Calculated properties

[SevenNet-0 (machine-learned potential)] Co2RhNb2 (#127): wavenumber of the lowest-lying optical phonon at the Brillouin zone centre (negative if imaginary) = 78.25 cm-1